DFT results

We ran DFT-PBE on V_W× (site 1 of 2) in WSiC2 (space group P3m1, #156) (-0.5% biaxial strain in the (0001) plane of the ordered structure, 32-atom supercell) and found that its density of states within about 0.4 eV of the Fermi energy is 0.350 states/eV per atom.